{"formula": "(100)-oriented Cs₂MnF₂Cl₄ surface", "sg": "I4/mmm", "case": "10.3 Å thick film", "xc": "r2SCAN+rVV10", "maximum site-projected spin moment [μ_B]": 2.663}